{"formula": "Mg4TiSnO8", "sg": "P-1", "case": "-0.5% biaxial strain in the (001) plane", "xc": "r2SCAN", "volume [Å³/atom]": 12.0}
{"formula": "CaMgSb", "sg": "I4/mmm", "xc": "r2SCAN", "lattice constant a [Å]": 4.462, "lattice constant c [Å]": 16.14, "density [g/cm³]": 3.849, "mean distance to the nearest neighbour [Å]": 3.124, "shortest distance from Sb to its first shell of neighbours [Å]": 3.082, "longest distance from Sb to its first shell of neighbours [Å]": 3.234}
{"formula": "SrPdSb", "sg": "P63/mmc", "xc": "SevenNet-0 (machine-learned potential)", "bulk modulus [GPa]": 54}
{"formula": "Cs₂H₂SSe", "sg": "P-1", "case": "P-1 configuration, 0% heteroatomic pairs", "xc": "PBEsol", "remark": "doubtful: a label or description may not fit the structure that was computed", "energy of formation [eV/atom]": -0.76}
{"formula": "delafossite CuInO2", "sg": "R-3m", "case": "-1.5% uniaxial strain along [1-100]", "xc": "GW (G₀W₀@PBE)", "calculated smallest direct gap [eV]": 1.894}
{"formula": "In₃BN₂P₂", "sg": "P3m1", "case": "external pressure of 6 GPa", "xc": "HSE06", "density of states within about 0.2 eV of the Fermi level [states/eV per atom]": 0.051}
{"formula": "NaGaS₂", "sg": "I-42d", "xc": "MN12-SX", "mean electron mass [m_e]": 0.29}
{"formula": "Ti4Mn3Ru", "sg": "Pmmm", "xc": "PBEsol", "energy of formation [eV/atom]": -0.41}
{"formula": "AgInZnSiTe₄", "sg": "I-4", "xc": "PET-MAD-S 1.6 (machine-learned potential)", "volume [Å³/atom]": 33.2}
{"formula": "AlSH", "sg": "P1", "xc": "rev-vdW-DF2", "calculated band gap [eV]": 2.04}
{"formula": "C₁₉H₁₄F₆N₂", "sg": "P-1", "case": "external pressure of 1.5 GPa", "xc": "r²SCAN+D3(BJ)", "remark": "doubtful: the cell isn't fully relaxed", "mean electron mass [m_e]": 9.19}
{"formula": "NbMoSe₄", "sg": "P-3m1", "xc": "LDA", "calculated band gap [eV]": 0.00}
{"formula": "ScGeTaO6", "sg": "P42nm", "xc": "OFR2", "mean electron mass [m_e]": 1.07}
{"formula": "TiO2", "sg": "Fd-3m", "xc": "PBEsol+D3(BJ)", "shear modulus (Hill average) [GPa]": 16.70, "Young's modulus (Hill average) [GPa]": 47.40, "Poisson's ratio (Hill average)": 0.419, "longitudinal speed of sound in a polycrystal [km/s]": 8.056, "transverse speed of sound in a polycrystal [km/s]": 3.008, "experiment": "TiO2 (phase not stated): shear modulus = 112 GPa (298 K, isotropic average from single-crystal elastic constants), Young's modulus = 283 GPa (298 K, isotropic average from single-crystal elastic constants), longitudinal speed of sound = 9.15 km/s (298 K); TiO2 (rutile, P42/mnm): Poisson's ratio = 0.278 (single crystal, 298 K, Hill average from single-crystal constants, ultrasonic pulse), transverse speed of sound = 5.15 km/s (polycrystal)"}
{"formula": "AuCd₂GaS₄", "sg": "I-42m", "xc": "mBJ", "mean electron mass [m_e]": 0.21}
{"formula": "Hf4Se5S3", "sg": "Pm", "case": "Pm order with 33% unlike pairs", "xc": "HSE06+D3", "volume [Å³/atom]": 24.8}